According to DFT-r2SCAN, an atomically thin sheet of TiSnSe4 has a work function of 5.83 eV. At the DFT-PBE level, an atomically thin sheet of WVS2Te2 (constrained to the WMoS2Te2 lattice) (remark: doubtful) shows a work function of 4.57 eV. According to DFT-PBE, an atomically thin sheet of FeVSe2Te2 (remark: doubtful) has a work function of 4.16 eV. At the DFT-PBE level, an atomically thin sheet of TaSe2 shows a work function of 4.54 eV. At the RPBE level, an atomically thin sheet of HfSnS2Se2 (-1% in-plane uniaxial strain perpendicular to the shortest lattice vector) (remark: doubtful) shows a work function of 5.98 eV. At the DFT-PBE level, a sheet of TaS2 shows a work function of 5.94 eV. According to DFT-PBEsol, an atomically thin sheet of TaNbO2Se2 has a work function of 5.93 eV. At the DFT-r2SCAN level, an atomically thin sheet of PbSnGeTe4 (remark: doubtful) shows a work function of 5.31 eV.